Simulation summary

Q: What does DFT (PBEsol) give for orthorhombic NbO8Ti2V in Immm (-0.8% biaxial strain in the (010) plane)?
A: The average DOS within approximately ±0.4 eV of the Fermi level is 0.361 states/eV per atom, the DOS spin polarization near EF is 71.04 %, the maximum atom-resolved spin moment is 1.171 Bohr magnetons, the strain energy is 2.631 meV atom⁻¹ and the mean in-plane stress (negative in compression) is -4.917 GPa.

Task: estimate the r2SCAN meta-GGA result for monoclinic Al2Ga3Mn5 in C2/m (spins ferromagnetic).
Answer: average DOS within approximately ±0.4 eV of the Fermi level 0.491 states/eV per atom, DOS spin polarization near EF -29.75 % and maximum atom-resolved spin moment 2.911 Bohr magnetons

Task: estimate the BLYP result for orthorhombic O5VW in Pmn21.
Answer: average DOS within approximately ±0.4 eV of the Fermi level 0.175 states/eV per atom, DOS spin polarization near EF 53.20 % and maximum atom-resolved spin moment 0.548 Bohr magnetons

Q: What does DFT (PBEsol) give for Ta5NbC2N4 in Cm?
A: The average DOS within approximately ±0.4 eV of the Fermi level is 0.230 states/eV per atom.

Task: estimate the DFT (PBE) result for NbRu3O8 in Cmmm.
Answer: average DOS within approximately ±0.4 eV of the Fermi level 0.538 states/eV per atom

Task: estimate the DFT-LDA result for spinel LiO4V2 (+1.5% biaxial strain in the (001) plane).
Answer: average DOS within approximately ±0.4 eV of the Fermi level 0.739 states/eV per atom, DOS spin polarization near EF 52.57 % and maximum atom-resolved spin moment 0.885 Bohr magnetons

Task: estimate the DFT (PBEsol) result for HfZrN2 in P-6m2 (-1.5% biaxial strain in the (0001) plane).
Answer: average DOS within approximately ±0.4 eV of the Fermi level 0.279 states/eV per atom

Task: estimate the r2SCAN+D3(BJ)-ATM result for tetragonal trimolybdenum phosphide (Mo3P) in I-42m (-1.5% uniaxial strain along [001]).
Answer: average DOS within approximately ±0.4 eV of the Fermi level 0.646 states/eV per atom

Task: estimate the r2SCAN meta-GGA result for hexagonal AlHf2N3Ti2 in P63/mmc (+2% biaxial strain in the (0001) plane, other dimensions held).
Answer: average DOS within approximately ±0.4 eV of the Fermi level 0.297 states/eV per atom and mean in-plane stress (negative in compression) 8.901 GPa

Task: estimate the r2SCAN meta-GGA result for Ag6TeSe5 in P3m1.
Answer: average DOS within approximately ±0.4 eV of the Fermi level 0.332 states/eV per atom

Task: estimate the DFT (PBE) result for tetragonal HfO8Ti2W in P-4m2 (+1% biaxial strain in the (110) plane) (remark: doubtful).
Answer: average DOS within approximately ±0.4 eV of the Fermi level 0.440 states/eV per atom and DOS spin polarization near EF 44.51 %

Task: estimate the DFT-LDA result for trigonal S2Se3Te3Zr4 in P3m1.
Answer: average DOS within approximately ±0.4 eV of the Fermi level 0.558 states/eV per atom

Q: What does PW91 give for orthorhombic ditungsten carbide (+2.4% uniaxial strain along [001])?
A: The average DOS within approximately ±0.4 eV of the Fermi level is 0.494 states/eV per atom, the strain energy is 8.546 meV atom⁻¹ and the uniaxial stress (+ tensile, − compressive) is 8.970 GPa.

Task: estimate the AM05 result for TiMoN2 in P3m1.
Answer: average DOS within approximately ±0.4 eV of the Fermi level 0.398 states/eV per atom

Q: What does DFT (PBE) give for trigonal C2NbSi in P3m1 (P3m1 order with 25% unlike pairs)?
A: The average DOS within approximately ±0.4 eV of the Fermi level is 0.283 states/eV per atom.

Q: What does vdW-DF-cx give for alpha-zirconium monosilicide?
A: The average DOS within approximately ±0.4 eV of the Fermi level is 0.311 states/eV per atom.

Q: What does DFT (PBEsol) give for hexagonal CoNb3S6 in P6322?
A: The average DOS within approximately ±0.4 eV of the Fermi level is 0.495 states/eV per atom.

Q: What does DFT (PBE) give for orthorhombic CSi5 in Amm2?
A: The average DOS within approximately ±0.4 eV of the Fermi level is 0.102 states/eV per atom.

Q: What does r2SCAN meta-GGA give for monoclinic CN2NbTa2 in Cm (Cm order with 44% unlike pairs)?
A: The average DOS within approximately ±0.4 eV of the Fermi level is 0.206 states/eV per atom.

Task: estimate the DFT (PBEsol) result for rhombohedral Al10CoTa in R-3 (-2.4% biaxial strain in the (0001) plane, other dimensions held).
Answer: average DOS within approximately ±0.4 eV of the Fermi level 0.342 states/eV per atom, strain energy 14.76 meV atom⁻¹ and mean in-plane stress (negative in compression) -6.878 GPa

Task: estimate the DFT (PBE) result for orthorhombic BiO7Ti8 in Cmmm (-1.2% biaxial strain in the (001) plane).
Answer: average DOS within approximately ±0.4 eV of the Fermi level 0.545 states/eV per atom, DOS spin polarization near EF 8.25 %, maximum atom-resolved spin moment 0.149 Bohr magnetons, strain energy 3.752 meV atom⁻¹ and mean in-plane stress (negative in compression) -3.942 GPa

Q: What does DFT (PBEsol) give for orthorhombic Hf3Ni2Si3 in Cmcm (-1% biaxial strain in the (001) plane)?
A: The average DOS within approximately ±0.4 eV of the Fermi level is 0.492 states/eV per atom, the strain energy is 3.587 meV atom⁻¹ and the mean in-plane stress (negative in compression) is -3.751 GPa.

Task: estimate the SCAN result for lacunar spinel GaSe8V4 in F-43m.
Answer: average DOS within approximately ±0.4 eV of the Fermi level 0.444 states/eV per atom, DOS spin polarization near EF 26.99 % and maximum atom-resolved spin moment 1.421 Bohr magnetons

Q: What does PBE+D3(BJ) give for trigonal S2Se2TaW in P3m1 (+0.5% biaxial strain in the (0001) plane) (remark: doubtful)?
A: The average DOS within approximately ±0.4 eV of the Fermi level is 0.344 states/eV per atom.